| Crystal | Symmetry | Case | Theory | Surface energy per unit area [J/m^2] |
|---|---|---|---|---|
| (100) CaRuIrSi2 surface | I-4m2 | film thickness 6.2 Å | PET-OMat-S (machine-learned potential) | 1.88 |